Relaxed structures from a DFT study of the aqueous cleavage of the Si-O bond of Si(OSiH3)3-OSiH3 (a cluster model of SiO2) by H3PO4; 3 further explicit waters

They can include metastable forms and fragments. Learned potentials proposed many of the starting structures.

An intermediate (21 H, 11 O, 1 P and 5 Si atoms, singlet), relaxed in B3LYP-D4 in a continuum of water:
38
pbc="F F F"
Si 0.947 -2.769 -1.146
O 1.067 -1.154 -1.456
Si 0.318 0.222 -0.928
O 1.222 1.268 -1.957
Si 2.389 1.051 -3.079
O -1.146 0.69 -1.592
Si -1.461 1.903 -2.678
O 0.87 0.964 0.466
Si 1.772 2.351 0.615
O -2.427 -2.206 1.469
P -2.155 -0.968 0.589
O -2.684 0.327 1.259
O -3.058 -1.177 -0.682
O -0.688 -0.894 0.234
O 0.706 -0.403 2.878
O -0.457 -2.851 2.874
O -1.539 1.032 3.405
H 1.289 -3.086 0.262
H -0.406 -3.287 -1.459
H 1.93 -3.434 -2.035
H 3.612 0.439 -2.497
H 2.746 2.385 -3.623
H 1.926 0.195 -4.202
H -1.028 3.221 -2.16
H -0.839 1.644 -3.997
H -2.935 1.907 -2.841
H 1.888 2.582 2.075
H 3.131 2.194 0.049
H 1.089 3.508 -0.006
H -1.613 -2.524 2.064
H -2.219 0.642 2.136
H -2.762 -0.583 -1.404
H 1.54 -0.233 3.342
H 0.808 -0.014 1.977
H 0.059 -2.002 2.898
H 0.103 -3.478 2.387
H -0.668 0.562 3.349
H -1.325 1.978 3.411
